Calculated properties

BEEF-vdW gives ZrIr2Zn (space group P4/mmm) a computed energy gap of 0.00 eV.